r2SCAN + spin-orbit coupling predicts that gamma-In₂Se₃ has a undoped carriers of each sign (900 K) of 4.8e+15 per cm³. r2SCAN + spin-orbit coupling predicts that tetragonal ZnInGaTe₄ (space group I4̄) has a undoped carriers of each sign (600 K) of 2.4e+14 per cm³ and a undoped carriers of each sign (900 K) of 3.2e+16 per cm³.